Computed values

formula, space group, system, theory, magnetic moment [μB/atom]
K2V2Sb2O7, #164, -, PBE+U, 0.00
MnFe2PtPd8 intermetallic, #25, on the lattice of MnFe2PtNi8, r²SCAN, 1.10